{"compound": "ZrTiN2", "space_group": "P-6m2", "system": "on the lattice of ZrMoN2", "method": "DFT (PBEsol)", "remark": "doubtful; without LO-TO splitting", "highest zone-center phonon [cm⁻¹]": 595}
{"compound": "Zr2ScB6", "space_group": "No. 166", "method": "DFT (PBEsol)", "bulk modulus [GPa]": 235}